Simulation summary

compound; system; theory; remark; result
sapphire (Al2O3); yttrium substitutional on aluminum (Y(Al)), charge +1, spin 1/2, about C1 symmetry, nucleus: Al with 5 O at 1.79 to 2.00 Å, 2.34 Å from the atom with the most spin; r2SCAN on HSE06 geometries; the isotropic part lacks core polarization; "isotropic ²⁷Al hyperfine coupling a -13.0 MHz; axial ²⁷Al hyperfine coupling b (A∥ = a + 2b) 0.40 MHz"
N2 on hydroxylated bixbyite Y2O3(111) with 3.1 bridging OH per nm²; molecular adsorbate, areal density 0.52 nm⁻²; r2SCAN+rVV10; -; "deformation energy of the surface 0.00 eV; deformation energy of the adsorbate 0.00 eV; interaction energy of the deformed adsorbate and surface -0.27 eV; nonlocal dispersion term of the adsorption energy -0.11 eV; zero-point energy change on adsorption 0.03 eV; highest harmonic wavenumber of the adsorbate 2413 cm-1"
intermediate in the aqueous cleavage of the Si-O bond of Si(OSiH3)2(CH3)-OSiH3 (a cluster model of a low-k organosilicate) by water (helped by H3PO4); "3 further explicit waters, etchant at 1 mol/L, associative path; at this point: adduct"; ωB97M-V/SMD//B3LYP-D4; -; "Si-O Wiberg bond order (bond to the leaving group) 0.34; intrinsic atomic orbital charge on the central Si 1.76 e; intrinsic atomic orbital charge on the leaving O -0.85 e"
gas-phase reaction Zn(C2H5)Cl → Zn(C2H5) + Cl; -; a collision-limit estimate on PBE0-D3(BJ) with Lindemann falloff; not checked against measurements; log10 of an upper bound on the rate constant in s⁻¹ (300 °C, in 100 Pa of N2) -23.6
gas-phase dissociative electron attachment e⁻ + InMe2(OPh) → InMe2 + OPh⁻; -; ωB97M-V//ωB97X-D3(BJ); not checked against measurements; thermochemical threshold energy at 0 K 0.69 eV
Si substitutional at the Te site of freestanding single-layer 2H-MoTe2; -; rev-vdW-DF2; such values missed their lab check; "transition level above valence band (0/-1) 1.13 eV; transition level below conduction band (0/-1) -0.02 eV; transition level relative to the vacuum level (0/-1) -3.95 eV"
CH3-functionalized a-SiO2 with 4.1 Si-CH3 sites per nm²; "C atom (in a molecule with no bond to the surface; bonded to 3 H and C; 3.5 Å above the adsorbate-free surface's top heavy atom; one of 2 alike) of intact adsorbed (3-aminopropyl)triethoxysilane, surface coverage 0.69 nm⁻²"; HSE06 ΔSCF on r2SCAN+rVV10 geometries; "its lab check passed, but had no case like this; one small patch, and a learned potential made the glass"; core-level C 1s binding energy (from the vacuum level of the adsorbate-free surface, calibrated to one measured line) 290.15 eV
the reactant complex of the gas-phase silylation TaBr5 + Si2H6 → Ta(SiH3)Br4 + SiH3Br; singlet; ωB97M-V//ωB97X-D3(BJ); not checked against measurements; enthalpy at 298 K relative to the separated reactants -20.5 kJ/mol